Simulation summary

| formula | space group | method | remark | result |
|---|---|---|---|---|
| CdBeZn2S4 | P3m1, trigonal | HSE06 | - | volume per atom 20 Å³/atom |
| Ta2WCN2 | Pm, monoclinic | HSE03+SOC | - | N(E) within ~0.2 eV of E_F 0.109 states/eV per atom |
| ordered Mg0.5Zn1.5OS | Pmm2, orthorhombic | r²SCAN | doubtful: the cell and its end members may not have kept one structure | mixing energy relative to Mg2OS and Zn2OS in the Pmmn structure -38.77 meV per atom |
| ordered HgGeP1.5As0.5 | C2, monoclinic | HSEsol | - | computed direct band gap 0.680 eV; hole effective mass m_h* harmonically averaged over directions 0.103 m_0 |